DFT results

SevenNet-l3i5 (machine-learned potential) predicts that SrFCl in P6₃/mmc, hexagonal has a lowest ω_opt(Γ) (< 0 if imaginary) of 65.83 cm-1.
DFT-PBE predicts that Al₄AsPSb₂ in Pm, monoclinic (at 4.5 GPa) has a lowest ω_opt(Γ) (< 0 if imaginary) of 51.40 cm-1.
SevenNet-l3i5 (machine-learned potential) predicts that GeYSbS₄ in I-4m2, tetragonal has a lowest ω_opt(Γ) (< 0 if imaginary) of -189.0 cm-1.
MACE-MPA-0 (machine-learned potential) predicts that YGa₂AlP₄ in Pm, monoclinic has a lowest ω_opt(Γ) (< 0 if imaginary) of 17.22 cm-1.
PBE+D3(BJ) gives GeSiC₂ in P-6m2, hexagonal (-0.5% uniaxial strain along [0001]) a lowest ω_opt(Γ) (< 0 if imaginary) of 48.06 cm-1, an average high-frequency dielectric constant of 9.266 and a n_∞ (orientational average) of 3.044.
PET-OMat-S (machine-learned potential) gives SnSi5C6 in P3m1 a lowest ω_opt(Γ) (< 0 if imaginary) of 95.73 cm-1.
PET-MAD-S 1.6 (machine-learned potential) predicts that InGaPSb in Pmm2, orthorhombic (+1.6% biaxial strain in the (010) plane, other dimensions held) has a lowest ω_opt(Γ) (< 0 if imaginary) of 66.86 cm-1.
PET-OMAD-S (machine-learned potential) predicts that Al₃GaO₆ in Cm, monoclinic (+1.5% biaxial strain in the (010) plane) has a lowest ω_opt(Γ) (< 0 if imaginary) of 149.3 cm-1.